Computed values

| crystal | space group | system | method | magnetic moment [μ_B/atom] |
|---|---|---|---|---|
| CrIr2Rh(100) slab | I4/mmm | t_film = 7.5 Å | DFT (PBEsol) | 0.30 |
| Eu3Bi2S4F4 | I4/mmm | sheet, 2 layers | rVV10 | 1.56 |